First-principles data

According to PBEsol, Cu3TeSe in P4mm (1 + 1 superlattice) has a volume of 17.2 Å³/atom.